gas-phase reaction [Al(tBu)3]2 → 2 Al(tBu)3; ωB97M(2)//PBE0-D3(BJ) (remark: the dimer is a loose pair); dissociation enthalpy at 298 K 39.1 kJ/mol
gas-phase reaction [Ti(nPr)4]2 → 2 Ti(nPr)4; PBE0-D3(BJ) (remark: not checked against measurements; the dimer is a loose pair); dissociation enthalpy at 298 K 34.5 kJ/mol; reaction entropy at 298 K and 1 bar 205 J/(mol K)
gas-phase reaction [GaI3]2 → 2 GaI3; r2SCAN-D4//PBE0-D3(BJ); dissociation enthalpy at 298 K 68.4 kJ/mol
gas-phase reaction [LiI]2 → 2 LiI; PBE0-D3(BJ); dissociation enthalpy at 298 K 191.7 kJ/mol; reaction entropy at 298 K and 1 bar 132 J/(mol K)
gas-phase reaction [Zn(NHtBu)2]2 → 2 Zn(NHtBu)2; r2SCAN-D4//PBE0-D3(BJ) (remark: not checked against measurements); dissociation enthalpy at 298 K 155.0 kJ/mol
gas-phase reaction Nb2Cl10 → 2 NbCl5; ωB97M-V//PBE0-D3(BJ) (remark: not checked against measurements); dissociation enthalpy at 298 K 55.2 kJ/mol
gas-phase reaction [V(OiPr)4]2 → 2 V(OiPr)4; r2SCAN-D4//PBE0-D3(BJ) (remark: not checked against measurements; a ground state's spin is unsure); dissociation enthalpy at 298 K 92.9 kJ/mol
gas-phase reaction [Bi(OiPr)3]2 → 2 Bi(OiPr)3; ωB97M-V//PBE0-D3(BJ) (remark: not checked against measurements); dissociation enthalpy at 298 K 87.4 kJ/mol; Gibbs energy of reaction at 298 K and 1 bar 26 kJ/mol; Gibbs energy of reaction at 500 K and 1 bar -17 kJ/mol; Gibbs energy of reaction at 700 K and 1 bar -60 kJ/mol
gas-phase reaction [LuEt3]2 → 2 LuEt3; PBE0-D3(BJ) (remark: not checked against measurements); dissociation enthalpy at 298 K 220.1 kJ/mol; reaction entropy at 298 K and 1 bar 186 J/(mol K)
gas-phase reaction Rh2Cl2(CO)4 → 2 RhCl(CO)2; r2SCAN+rVV10//PBE0-D3(BJ) (remark: not checked against measurements); dissociation enthalpy at 298 K 235.6 kJ/mol
the gas-phase reaction [GaH2(NH2)]2 → 2 GaH2(NH2); CCSD(T)//PBE0-D3(BJ) (remark: not checked against measurements); dissociation enthalpy at 298 K 192.7 kJ/mol
the gas-phase reaction [ZnH(SMe)]2 → 2 ZnH(SMe); CCSD(T)//PBE0-D3(BJ) (remark: not checked against measurements); dissociation enthalpy at 298 K 121.2 kJ/mol
gas-phase reaction [AlCl2(NMe2)]2 → 2 AlCl2(NMe2); ωB97M(2)//PBE0-D3(BJ) (remark: not checked against measurements); dissociation enthalpy at 298 K 276.0 kJ/mol
gas-phase reaction [AlCl2(OEt)]2 → 2 AlCl2(OEt); ωB97M(2)//PBE0-D3(BJ) (remark: not checked against measurements); dissociation enthalpy at 298 K 295.4 kJ/mol
gas-phase reaction [BeI2]2 → 2 BeI2; ωB97M-V//PBE0-D3(BJ) (remark: not checked against measurements); dissociation enthalpy at 298 K 91.9 kJ/mol; Gibbs energy of reaction at 298 K and 1 bar 48 kJ/mol; Gibbs energy of reaction at 500 K and 1 bar 14 kJ/mol; Gibbs energy of reaction at 700 K and 1 bar -19 kJ/mol
gas-phase reaction [AlH2(NMe2)]2 → 2 AlH2(NMe2); CCSD(T)//PBE0-D3(BJ) (remark: not checked against measurements); dissociation enthalpy at 298 K 229.3 kJ/mol
the gas-phase reaction Nb3F15 → 3 NbF5; optB88-vdW//PBE0-D3(BJ) (remark: not checked against measurements); dissociation enthalpy at 298 K 161.3 kJ/mol
the gas-phase reaction [BCl2(OEt)]2 → 2 BCl2(OEt); PBE0-D3(BJ) (remark: not checked against measurements); dissociation enthalpy at 298 K 42.0 kJ/mol; reaction entropy at 298 K and 1 bar 219 J/(mol K)
the gas-phase reaction Nb2F10 → 2 NbF5; r2SCAN-D4//PBE0-D3(BJ) (remark: not checked against measurements); dissociation enthalpy at 298 K 86.5 kJ/mol
gas-phase reaction [Ge(OMe)2]2 → 2 Ge(OMe)2; PBE0-D3(BJ) (remark: not checked against measurements); dissociation enthalpy at 298 K 102.4 kJ/mol; reaction entropy at 298 K and 1 bar 194 J/(mol K)
gas-phase reaction [YI3]2 → 2 YI3; PBE0-D3(BJ) (remark: not checked against measurements); dissociation enthalpy at 298 K 200.7 kJ/mol; reaction entropy at 298 K and 1 bar 180 J/(mol K)
gas-phase reaction [Ta(OH)5]2 → 2 Ta(OH)5; r2SCAN-D4//PBE0-D3(BJ) (remark: not checked against measurements); dissociation enthalpy at 298 K 143.7 kJ/mol
gas-phase reaction B2H6 → 2 BH3; optB88-vdW//PBE0-D3(BJ) (remark: not checked against measurements); dissociation enthalpy at 298 K 166.3 kJ/mol
gas-phase reaction [BeEt2]2 → 2 BeEt2; r2SCAN-D4//PBE0-D3(BJ) (remark: not checked against measurements); dissociation enthalpy at 298 K 110.0 kJ/mol
gas-phase reaction [GeBr2]2 → 2 GeBr2; ωB97M-V//PBE0-D3(BJ) (remark: not checked against measurements); dissociation enthalpy at 298 K 77.5 kJ/mol; Gibbs energy of reaction at 298 K and 1 bar 26 kJ/mol; Gibbs energy of reaction at 500 K and 1 bar -11 kJ/mol; Gibbs energy of reaction at 700 K and 1 bar -49 kJ/mol
the gas-phase reaction [Mg(SH)2]2 → 2 Mg(SH)2; CCSD(T)//PBE0-D3(BJ) (remark: not checked against measurements); dissociation enthalpy at 298 K 180.2 kJ/mol
gas-phase reaction [Ti(OEt)4]2 → 2 Ti(OEt)4; ωB97M-V//PBE0-D3(BJ) (remark: not checked against measurements); dissociation enthalpy at 298 K 121.8 kJ/mol; Gibbs energy of reaction at 298 K and 1 bar 42 kJ/mol; Gibbs energy of reaction at 500 K and 1 bar -9 kJ/mol; Gibbs energy of reaction at 700 K and 1 bar -56 kJ/mol
gas-phase reaction [In(OtBu)3]2 → 2 In(OtBu)3; r2SCAN-D4//PBE0-D3(BJ) (remark: not checked against measurements); dissociation enthalpy at 298 K 226.6 kJ/mol
gas-phase reaction Ru3(CO)12 → 3 Ru(CO)4; rev-vdW-DF2//PBE0-D3(BJ) (remark: not checked against measurements); dissociation enthalpy at 298 K 342.7 kJ/mol
gas-phase reaction W2O4Cl4 → 2 WO2Cl2; CCSD(T)//PBE0-D3(BJ) (remark: not checked against measurements); dissociation enthalpy at 298 K 48.0 kJ/mol
gas-phase reaction [Y(OMe)3]2 → 2 Y(OMe)3; ωB97M-V//PBE0-D3(BJ) (remark: not checked against measurements); dissociation enthalpy at 298 K 251.3 kJ/mol; Gibbs energy of reaction at 298 K and 1 bar 184 kJ/mol; Gibbs energy of reaction at 500 K and 1 bar 136 kJ/mol; Gibbs energy of reaction at 700 K and 1 bar 88 kJ/mol
gas-phase reaction [ZnMe(OAc)]2 → 2 ZnMe(OAc); PBE0-D3(BJ) (remark: not checked against measurements); dissociation enthalpy at 298 K 86.9 kJ/mol; reaction entropy at 298 K and 1 bar 173 J/(mol K)